First-principles data

crystal, symmetry, system, functional, remark, average nearest-neighbor outward relaxation at the defect site [Å], maximum host-atom displacement [Å]
Mg3Ru2Ga3, P-62m, "neutral Ga antisite on the Mg site (GaMg), supercell size: 24 atoms", DFT-r2SCAN, -, -0.020, 0.110
MgPd2Zn, P4/mmm, "neutral Pd-on-Mg antisite, 32-atom cell", DFT-r2SCAN, -, -0.014, 0.141
CaSc4NiO8, R3m, "neutral Ni vacancy, 56-atom cell", DFT-r2SCAN, -, 0.445, 1.014
La2Pd2Au3, C2/m, "neutral Pd antisite on the Au site (PdAu) (12-fold site), supercell size: 28 atoms", DFT-r2SCAN, -, -0.024, 0.043
HfZrMoN3, P-6m2, "neutral Mo vacancy (VMo), supercell size: 48 atoms", DFT-r2SCAN, -, 0.096, 0.126
Nb3W4, R3, "neutral W vacancy (site 2 of 2), 35-atom cell", DFT-r2SCAN, -, -0.049, 0.151
Hf4FeZn3, P4/mmm, "neutral Fe antisite on the Hf site (FeHf) (8-fold site), supercell size: 32 atoms", DFT-PBEsol, -, -0.173, 0.204
Ir2Rh3, P-1, "neutral Ir vacancy (VIr) (next to 5 Ir and 7 Rh), supercell size: 30 atoms", DFT-r2SCAN, -, -0.035, 0.062
Ca2ZnSn, P4/mmm, "neutral Ca antisite on the Sn site (CaSn), supercell size: 32 atoms", DFT-r2SCAN, -, 0.143, 0.283
TiMo3S7Se, Pm, "neutral S-on-Mo antisite (next to 5 S and 1 Se), 24-atom cell", r2SCAN+D3(BJ), -, 0.045, 0.221
Cs2MgCdBi2, P-4m2, "neutral Cd-on-Mg antisite, 24-atom cell", DFT-r2SCAN, -, 0.028, 0.046
chalcopyrite silver aluminum sulfide, -, "neutral Ag vacancy (VAg), supercell size: 40 atoms", DFT-r2SCAN, -, -0.118, 0.132
HgMnO3, R-3, "neutral O vacancy, 40-atom cell", DFT-r2SCAN, -, 0.082, 0.916
MoRh2, Cmcm, "neutral Mo vacancy (VMo), supercell size: 36 atoms", DFT-r2SCAN, -, -0.020, 0.108
NaMoO2, P-1, "neutral O vacancy (VO) (site 4 of 4), supercell size: 32 atoms", DFT-r2SCAN, -, -0.058, 0.406
Ti7Bi, I4/mmm, "neutral Ti vacancy (VTi) (next to 4 Bi and 8 Ti), supercell size: 32 atoms", DFT-r2SCAN, -, -0.003, 0.074
GdNi2O4, I4_1/a, "neutral Ni antisite on the Gd site (NiGd), supercell size: 28 atoms", DFT-PBEsol, -, -0.099, 0.292
TaCu2Al, P4mm, "neutral Al vacancy (VAl), supercell size: 32 atoms", DFT-r2SCAN, -, -0.040, 0.100
Bi2Sb2S3Te3, C2/m, "neutral S vacancy (6-fold site), 30-atom cell", r2SCAN+D3(BJ), -, -0.094, 0.113
LaPdHg, P31m, "neutral Hg vacancy, 27-atom cell", DFT-r2SCAN, -, 0.034, 0.094
TaNbMoAl9, Fmm2, "neutral Al vacancy (next to 8 Al, 2 Mo and 2 Ta), 36-atom cell", DFT-r2SCAN, -, -0.052, 0.189
Hf5IrGa2, Fmmm, "neutral Ga vacancy, 32-atom cell", DFT-r2SCAN, -, -0.015, 0.303
K2MnSe2, Ibam, "neutral K vacancy (VK), supercell size: 30 atoms", DFT-PBEsol, not the ground state, -0.018, 0.278
Ti2CN, P3m1, "neutral N vacancy (site 3 of 3), 48-atom cell", DFT-r2SCAN, -, 0.062, 0.070
V3Co13, Amm2, "neutral Co antisite on the vanadium site (Co_V) (next to 10 Co and 2 V), supercell size: 32 atoms", DFT-PBEsol, doubtful, -0.023, 0.089
Mg3Pd4Sb, R-3m, "neutral Sb vacancy (VSb), supercell size: 32 atoms", DFT-r2SCAN, -, 0.002, 0.082
AuSb2F12, P-1, "neutral F vacancy (VF) (site 3 of 6), supercell size: 30 atoms", r2SCAN+D3(BJ), -, 0.049, 0.277
GaAl4Sb5, I-4, "neutral Ga antisite on the Al site (GaAl), supercell size: 30 atoms", DFT-PBEsol, -, -0.015, 0.015
Ga6N5Sb, Pm, "neutral Ga vacancy (VGa) (site 3 of 6), supercell size: 24 atoms", DFT-r2SCAN, -, -0.007, 1.820
Y3PtPd2Sn3, P31m, "neutral Pd-on-Y antisite, 27-atom cell", DFT-r2SCAN, -, -0.042, 0.169
MoIr6Rh, P-6m2, "neutral Rh-on-Ir antisite (site 1 of 2), 24-atom cell", DFT-r2SCAN, -, 0.001, 0.006
Hf4MoC3N2, R-3m, "neutral C vacancy (next to 3 Hf and 3 Mo), 30-atom cell", DFT-r2SCAN, -, 0.065, 0.066